Calculated properties

| compound | space group | method | r2SCAN gap with the coupling [eV] |
|---|---|---|---|
| CdIO6Y | P-31c | r2SCAN + SOC | 2.29 |
| Tl2AgIrCl6 | Fm-3m | r2SCAN + SOC | 0.90 |
| La2Ni2O5 | P42/m | r2SCAN + SOC | 1.00 |
| CsAlH | R-3m | r2SCAN + SOC | 0.17 |
| N3NbSr3 | P63/m | r2SCAN + SOC | 1.08 |
| C4H12BKO12Sr | P1 | r2SCAN + SOC | 4.89 |
| Ag3SbSe4 | Pmn21 | r2SCAN + SOC | 0.35 |
| La3BiO7 | Cmcm | r2SCAN + SOC | 1.94 |